ZrTiSi2 (Pmn21), at 7.5 GPa | PBE | N(E) within ~0.2 eV of E$_F$ 0.293 states/eV per atom
NbTiSi2 (Cmmm) | WC (remark: doubtful) | N(E) within ~0.2 eV of E$_F$ 0.506 states/eV per atom
ReTe2 (P-3m1) | SCAN | N(E) within ~0.2 eV of E$_F$ 0.558 states/eV per atom | average Fermi velocity 4.458 10⁵ m/s | spin polarisation near the Fermi level 29.45 % | largest local magnetic moment (spin contribution) 1.303 μB
Ti$_3$Nb$_2$N$_5$ (R$\bar{3}$m), (10$\bar{1}$0) in-plane biaxial strain of -3.6% | PW91 | N(E) within ~0.2 eV of E$_F$ 0.411 states/eV per atom
TiTaCo$_3$Al$_3$ (R$\bar{3}$m) | r2SCAN | N(E) within ~0.2 eV of E$_F$ 0.485 states/eV per atom
CuNi$_3$In$_2$ (P$\bar{6}$m2), (0001) in-plane biaxial strain of -1% | PBEsol | N(E) within ~0.2 eV of E$_F$ 0.519 states/eV per atom | energy difference ΔE with respect to the unstrained lattice 3.151 meV per atom
Si$_2$SeCTe$_5$ (P3m1), under 2 GPa pressure | r2SCAN (remark: doubtful) | N(E) within ~0.2 eV of E$_F$ 0.157 states/eV per atom
Pt3GeSi (Cmcm), -2% biaxial strain in the (001) plane | PBE (remark: doubtful) | N(E) within ~0.2 eV of E$_F$ 0.331 states/eV per atom | energy difference ΔE with respect to the unstrained lattice 6.621 meV per atom
ordered VSi$_{1.5}$Ge$_{0.5}$ (Amm2), lattice fixed to that of W$_2$Si$_3$Ge | AM05 | N(E) within ~0.2 eV of E$_F$ 0.442 states/eV per atom
L12 FeNi$_3$ | r2SCAN | N(E) within ~0.2 eV of E$_F$ 0.600 states/eV per atom | average Fermi velocity 3.813 10⁵ m/s | spin polarisation near the Fermi level -58.02 % | largest local magnetic moment (spin contribution) 3.191 μB [expt.: ordered moment 2.99 μB (Cu3Au type, for Fe, ordered state)]
Fe$_2$Co$_2$Ni (I4mm) | PBE | N(E) within ~0.2 eV of E$_F$ 1.229 states/eV per atom | spin polarisation near the Fermi level -75.77 % | largest local magnetic moment (spin contribution) 2.613 μB
ordered Sn$_{0.5}$Ge$_{0.5}$ (P3m1) | PBE | N(E) within ~0.2 eV of E$_F$ 0.536 states/eV per atom | average Fermi velocity 9.613 10⁵ m/s